Computed values

When the gas-phase reaction WBr6 + SiH4 → WHBr5 + SiH3Br is calculated with PBE0-D3(BJ) (remark: not checked against measurements), the reaction enthalpy at 298 K is -17.8 kJ/mol and the reaction entropy at 298 K and 1 bar is 57 J/(mol K).

When SiIOH* → SiOH* + I* on the Si-terminated tetragonal WSi2(112) surface is calculated with r²SCAN+rVV10//rev-vdW-DF2 (remark: the same calculation in rev-vdW-DF2 missed its lab check), the activation barrier from the adsorbed reactant is 0.13 eV.